bixbyite In2O3 [Ia-3], S on O's site, charge +1, spin 1/2, about C1 symmetry
functional: HSE06
remark: this charge is never the stable one
total spin-up minus spin-down population of the In atoms: 0.01 electrons
total spin-up minus spin-down population of the O atoms: 0.56 electrons
total spin-up minus spin-down population of the S atoms: 0.42 electrons